First-principles data

r2SCAN+rVV10 predicts that AlMe3 adsorbed on dried amorphous SiO2, with strained, exposed Si and 1.4 free OH per nm² (molecularly adsorbed at 0.69 per nm²) (remark: partly dissociated, with a bond stretched by over 18%; one small patch, and a learned potential made the glass; the surface is metastable, as it has a lower form; at best metastable, as a reacted form is lower in r2SCAN+rVV10) has an E_def,surf of 2.33 eV, an E(adsorbate in adsorbed geometry) − E(relaxed free adsorbate) of 2.12 eV, an adsorbate-surface interaction energy E_int at the adsorbed geometry of -5.98 eV and a nonlocal correlation contribution to the adsorption energy (dispersion) of -0.28 eV.
r2SCAN+rVV10 predicts that adsorbed NH₂ on unpassivated Si(100) with a p(2×2) buckled-dimer reconstruction (molecularly adsorbed at 0.85 per nm²) has an E_def,surf of 0.52 eV, an E(adsorbate in adsorbed geometry) − E(relaxed free adsorbate) of 0.06 eV, an adsorbate-surface interaction energy E_int at the adsorbed geometry of -4.31 eV, a nonlocal correlation contribution to the adsorption energy (dispersion) of -0.09 eV, a ZPE change on adsorption of 0.17 eV and a highest harmonic vibrational frequency of the adsorbate of 3634 cm⁻¹.
r2SCAN+rVV10 gives TiCl₄ on fluorinated α-Al₂O₃(1-102) (8.2 terminal and 8.2 bridging F per nm²) (molecularly adsorbed at 0.82 per nm²) (remark: the surface is metastable, as it has a lower form; at best metastable, as a reacted form is lower in r2SCAN+rVV10; a bond of the surface opens) an E_def,surf of 2.58 eV, an E(adsorbate in adsorbed geometry) − E(relaxed free adsorbate) of 1.60 eV, an adsorbate-surface interaction energy E_int at the adsorbed geometry of -5.86 eV, a nonlocal correlation contribution to the adsorption energy (dispersion) of -0.48 eV, a ZPE change on adsorption of 0.04 eV and a highest harmonic vibrational frequency of the adsorbate of 504 cm⁻¹.